First-principles data

AgInSe3Zn in Cm, #8 by r2SCAN meta-GGA -> λ (r2SCAN, 0.05 holes/atom) 0.099, ω_log (r2SCAN, 0.05 holes/atom) 10.9 meV, r2SCAN superconducting transition temperature from anisotropic theory with 0.05 holes per atom 0.0 K, r2SCAN Tc for p-type doping of 0.05 holes per atom 0.0 K
chalcopyrite CuGaTe2 in I-42d, #122 by r2SCAN meta-GGA -> λ (r2SCAN, 0.05 holes/atom) 0.123, ω_log (r2SCAN, 0.05 holes/atom) 10.0 meV, r2SCAN superconducting transition temperature from anisotropic theory with 0.05 holes per atom 0.0 K, r2SCAN Tc for p-type doping of 0.05 holes per atom 0.0 K
GaTe in R3m by r2SCAN meta-GGA -> λ (r2SCAN, 0.05 holes/atom) 0.157, ω_log (r2SCAN, 0.05 holes/atom) 10.2 meV, r2SCAN superconducting transition temperature from anisotropic theory with 0.05 holes per atom 0.0 K, r2SCAN Tc for p-type doping of 0.05 holes per atom 0.0 K
defect chalcopyrite In2Se4Zn by r2SCAN meta-GGA -> λ (r2SCAN, 0.05 holes/atom) 0.208, ω_log (r2SCAN, 0.05 holes/atom) 8.5 meV, r2SCAN superconducting transition temperature from anisotropic theory with 0.05 holes per atom 0.0 K, r2SCAN Tc for p-type doping of 0.05 holes per atom 0.0 K
CuCdGaS3 in Cm by r2SCAN meta-GGA -> λ (r2SCAN, 0.05 holes/atom) 0.084, ω_log (r2SCAN, 0.05 holes/atom) 12.5 meV, r2SCAN superconducting transition temperature from anisotropic theory with 0.05 holes per atom 0.0 K, r2SCAN Tc for p-type doping of 0.05 holes per atom 0.0 K
Ag2HgGeTeS3 in Cm by r2SCAN meta-GGA -> λ (r2SCAN, 0.05 holes/atom) 0.194, ω_log (r2SCAN, 0.05 holes/atom) 9.0 meV, r2SCAN superconducting transition temperature from anisotropic theory with 0.05 holes per atom 0.0 K, r2SCAN Tc for p-type doping of 0.05 holes per atom 0.0 K
HgMg2Te3 in Cc, #9 by r2SCAN meta-GGA -> λ (r2SCAN, 0.05 holes/atom) 0.307, ω_log (r2SCAN, 0.05 holes/atom) 6.1 meV, r2SCAN superconducting transition temperature from anisotropic theory with 0.05 holes per atom 0.0 K, r2SCAN Tc for p-type doping of 0.05 holes per atom 0.0 K
chalcopyrite BeP2Sn by r2SCAN meta-GGA -> λ (r2SCAN, 0.05 holes/atom) 0.274, ω_log (r2SCAN, 0.05 holes/atom) 31.7 meV, r2SCAN superconducting transition temperature from anisotropic theory with 0.05 holes per atom 0.0 K, r2SCAN Tc for p-type doping of 0.05 holes per atom 0.0 K
Cu2HgS2Se2Sn in C2, #5 by r2SCAN meta-GGA -> λ (r2SCAN, 0.05 holes/atom) 0.119, ω_log (r2SCAN, 0.05 holes/atom) 10.1 meV, r2SCAN superconducting transition temperature from anisotropic theory with 0.05 holes per atom 0.0 K, r2SCAN Tc for p-type doping of 0.05 holes per atom 0.0 K
AsCuIn2Te2 in I-4m2, #119 by r2SCAN meta-GGA -> λ (r2SCAN, 0.05 holes/atom) 0.154, ω_log (r2SCAN, 0.05 holes/atom) 7.9 meV, r2SCAN superconducting transition temperature from anisotropic theory with 0.05 holes per atom 0.0 K, r2SCAN Tc for p-type doping of 0.05 holes per atom 0.0 K